Computed values

(0001) facet of wurtzite-type ZnO bearing 5.6 bridging hydroxyl (OH) groups per square nanometer, reaction HfCl4 → HfCl3* + Cl* at a full inhibitor layer of butanethiol (bound by BuSH + OH* → C4H9S* + H2O; 5.5 per nm²), 1.44 nm² of surface per supercell by r2SCAN+rVV10 (remark: not checked against measurements; a higher saddle may lie on the way; an unconfirmed saddle; other bonds change too; the polar slab has an unscreened field) → transition-state energy (relative to the separated reactants) 1.89 eV, activation barrier (from the adsorbed state) 2.22 eV
amorphous MoO3 with 4.1 OH per nm² (a model of molybdenum's native oxide), reaction [C4H10O3P]* + Ru(tmm)(CO)3 → [C4H10O3P]Ru(tmm)(CO)2* + CO (Ru(tmm)(CO)3 = tricarbonyl(trimethylenemethane)ruthenium) at a full inhibitor layer of butylphosphonic acid (bound by BuPO3H2 + OH* → PC4H10O3* + H2O; 3.4 per nm²), 1.46 nm² cell by rev-vdW-DF2//r2SCAN+rVV10 (remark: not checked against measurements; an unconfirmed saddle; one patch of a glass that a learned potential made) → transition-state energy (relative to the separated reactants) 1.42 eV, activation barrier (from the adsorbed state) 1.91 eV
clean Cu(111) surface, reaction Ru(PhEt)(Et-chd) → Ru(Et-chd)* + PhEt* (Ru(PhEt)(Et-chd) = (1-ethyl-1,4-cyclohexadiene)(ethylbenzene)ruthenium) at a full inhibitor layer of butanethiol (bound by BuSH → C4H9S* + ½ H2; 6.1 per nm²), less one molecule per cell,, 1.48 nm² of surface per supercell by r2SCAN+rVV10 (remark: not checked against measurements; a surface atom is drawn up, over an unknown barrier; from a constrained structure, not a true saddle; the inhibitors move aside, over an unknown barrier) → transition-state energy (relative to the separated reactants) 3.13 eV, activation barrier (from the adsorbed state) 3.81 eV, shift of the transition-state energy by the inhibitor (inhibited less uninhibited surface, each at its best site) 3.57 eV
a-HfO2 (6.7 OH/nm²), reaction O-H* + HfCp(NMe2)3 → O-Hf(C5H5)(NMe2)2* + HNMe2 (HfCp(NMe2)3 = (cyclopentadienyl)tris(dimethylamido)hafnium) at a full inhibitor layer of 1-hexyne (bound by BuCCH + OH* → C6H9* + H2O; 5.0 per nm²), 1.19 nm² of surface per supercell by HSE06-D3(BJ)//r2SCAN+rVV10 (remark: not checked against measurements; from a constrained structure, not a true saddle; one patch of a glass that a learned potential made) → transition-state energy (relative to the separated reactants) 7.28 eV, activation barrier (from the adsorbed state) 8.10 eV, shift of the transition-state energy by the inhibitor (inhibited less uninhibited surface, each at its best site) 9.02 eV
a-SiO2 (4.1 OH/nm²), reaction Mo(MeCp)(CO)2(NO) → Mo(MeCp)(CO)(NO)* + CO (Mo(MeCp)(CO)2(NO) = dicarbonyl(methylcyclopentadienyl)(nitrosyl)molybdenum) at a full inhibitor layer of acetic acid (bound by AcOH + OH* → C2H3O2* + H2O; 3.4 per nm²), 1.45 nm² of surface per supercell by optB88-vdW//r2SCAN+rVV10 (remark: not checked against measurements; an unconfirmed saddle; one patch of a glass that a learned potential made; the slab has a lower form) → transition-state energy (relative to the separated reactants) 1.00 eV, activation barrier (from the adsorbed state) 1.96 eV, shift of the transition-state energy by the inhibitor (inhibited less uninhibited surface, each at its best site) 0.32 eV
hydroxylated hexagonal La2O3(0001), with 10.0 OH per nm², reaction [C4H9S]* + Hf(NMe2)4 → NMe2* + [C4H9S]Hf(NMe2)3 (Hf(NMe2)4 = tetrakis(dimethylamido)hafnium) at a full inhibitor layer of butanethiol (bound by BuSH + OH* → C4H9S* + H2O; 5.8 per nm²), less one molecule per cell,, 1.20 nm² cell by optB88-vdW//r2SCAN+rVV10 (remark: not checked against measurements; from a constrained structure, not a true saddle; other bonds change too; the slab has a lower form; the surface has many forms, and lower ones may exist) → transition-state energy (relative to the separated reactants) 3.41 eV, activation barrier (from the adsorbed state) 4.42 eV
W(110), with half a layer of O in threefold hollows (2×1), reaction [C6H6N]* + HfCl4 → Cl* + [C6H6N]HfCl3 at a full inhibitor layer of aniline (bound by aniline → C6H6N* + ½ H2; 3.5 per nm²), 1.70 nm² cell by r2SCAN+rVV10 (remark: not checked against measurements; from a constrained structure, not a true saddle; the top may be a constrained point on the way into the layer) → transition-state energy (relative to the separated reactants) 0.97 eV
clean Ru(10-10) surface, reaction MoCl5 → MoCl4* + Cl* at a full inhibitor layer of (dimethylamino)trimethylsilane (bound by SiMe3(NMe2) → SiC5H14N* + ½ H2; 2.2 per nm²), 0.92 nm² of surface per supercell by rev-vdW-DF2//r2SCAN+rVV10 (remark: not checked against measurements; its electronic state is in doubt; r2SCAN+rVV10's magnetism here may be an artefact) → transition-state energy (relative to the separated reactants) -4.76 eV, activation barrier (from the adsorbed state) 0.40 eV, shift of the transition-state energy by the inhibitor (inhibited less uninhibited surface, each at its best site) 1.98 eV, reaction energy (from the separated reactants to the adsorbed products) -4.79 eV
clean Pt(111) surface, reaction Ru(tmm)(CO)3 → Ru(tmm)(CO)2* + CO* (Ru(tmm)(CO)3 = tricarbonyl(trimethylenemethane)ruthenium) at a full inhibitor layer of butylphosphonic acid (bound by BuPO3H2 → PC4H10O3* + ½ H2; 4.8 per nm²), less one molecule per cell,, 1.67 nm² of surface per supercell by rev-vdW-DF2//r2SCAN+rVV10 (remark: not checked against measurements; the reference layer relaxed to a lower form; the top may be a constrained point on the way into the layer) → transition-state energy (relative to the separated reactants) 1.60 eV, shift of the transition-state energy by the inhibitor (inhibited less uninhibited surface, each at its best site) 4.60 eV
amorphous Al2O3 with 7.2 OH per nm², reaction O-H* + Si(nPr)Cl3 → O-Si(nPr)Cl2* + HCl (Si(nPr)Cl3 = trichloro(propyl)silane), 1.11 nm² cell by HSE06-D3(BJ)//r2SCAN+rVV10 (remark: r2SCAN+rVV10 missed its lab check on barriers; a lower path may exist; an adduct forms first, over the path's highest saddle; one patch of a glass that a learned potential made; other bonds change too; the slab has a lower form) → transition-state energy (relative to the separated reactants, after an earlier step) -0.90 eV
clean Co(0001) surface, reaction Ru(EtCp)(dmpd) → Ru(EtCp)* + dmpd* (Ru(EtCp)(dmpd) = (2,4-dimethylpentadienyl)(ethylcyclopentadienyl)ruthenium), 0.84 nm² of surface per supercell by RPBE//r2SCAN+rVV10 (remark: r2SCAN+rVV10 missed its lab check on barriers; crowded by its periodic images) → transition-state energy (relative to the separated reactants) 1.88 eV
OH-covered wurtzite CoO(0001) (5.7 bridging OH/nm²) as a model for the native oxide on Co, reaction O-H* + Ru(EtCp)2 → O-Ru(EtCp)* + EtCpH (Ru(EtCp)2 = bis(ethylcyclopentadienyl)ruthenium) at a full inhibitor layer of (dimethylamino)trimethylsilane (bound by SiMe3(NMe2) + H* → SiC3H9* + C2H7N; 2.8 per nm²), 1.40 nm² of surface per supercell by rev-vdW-DF2//r2SCAN+rVV10 (remark: not checked against measurements; from a constrained structure, not a true saddle; this method nearly closes the oxide's gap) → transition-state energy (relative to the separated reactants) 5.02 eV, activation barrier (from the adsorbed state) 5.57 eV, shift of the transition-state energy by the inhibitor (inhibited less uninhibited surface, each at its best site) 3.98 eV
AlN(0001), with NH2 on three in four of the top Al atoms and NH3 on the rest, carrying the product of N-H* + Ru(cymene)(chd) → N-Ru(cymene)(chd·H)*, reaction Ru(cymene)(chd·H)* + H2 → Ru(chd·H)(H2)* + cymene (with the co-reactant's H-H bond parted), 1.00 nm² of surface per supercell by r2SCAN+rVV10 (remark: not checked against measurements; a lower path may exist; crowded by its periodic images; the ligand could probably leave far faster unaided; the polar slab has an unscreened field; the precursor's own reaction is doubtful; the reference surface relaxed to a lower form) → transition-state energy (relative to the separated reactants) 0.06 eV
monoclinic ZrO2(-111), hydroxylated (4.5 bridging OH per nm²), reaction O-H* + MoCl5 → O-MoCl4* + HCl at a full inhibitor layer of butanal (bound by butanal + H* → C4H9O*; 3.0 per nm²), less one molecule per cell,, 1.33 nm² of surface per supercell by optB88-vdW//r2SCAN+rVV10 (remark: not checked against measurements) → transition-state energy (relative to the separated reactants) -0.99 eV, activation barrier (from the adsorbed state) 0.64 eV, shift of the transition-state energy by the inhibitor (inhibited less uninhibited surface, each at its best site) 0.88 eV, reaction energy (from the separated reactants to the adsorbed products) -1.89 eV, reaction energy (from the separated reactants to the separated products) -1.53 eV
TiN(111) capped by 1 ML O in the next-layer N positions, with one in three O bearing H, reaction O-H* + Ru(tmm)(CO)3 → O-Ru(CO)3(tmm·H)* (Ru(tmm)(CO)3 = tricarbonyl(trimethylenemethane)ruthenium) at a full inhibitor layer of 3-hexyne (bound by hexyne + H* → C6H11*; 3.1 per nm²), less one molecule per cell,, 1.62 nm² of surface per supercell by r2SCAN+rVV10 (remark: not checked against measurements; from a constrained structure, not a true saddle) → transition-state energy (relative to the separated reactants) 2.63 eV, activation barrier (from the adsorbed state) 3.16 eV, shift of the transition-state energy by the inhibitor (inhibited less uninhibited surface, each at its best site) 1.78 eV
amorphous Si3N4 surface with 4.3 F atoms and 4.3 NH groups per nm², reaction N-H* + Mo(PhEt)2 → N-Mo(PhEt)(PhEt·H)* (Mo(PhEt)2 = bis(ethylbenzene)molybdenum), 1.16 nm² of surface per supercell by HSE06-D3(BJ)//r2SCAN+rVV10 (remark: r2SCAN+rVV10 missed its lab check on barriers; a lower path may exist; a structure isn't fully relaxed; its edge-sharing tetrahedra may be unusually reactive; one patch of a glass that a learned potential made; the slab has a lower form) → transition-state energy (relative to the separated reactants) 1.10 eV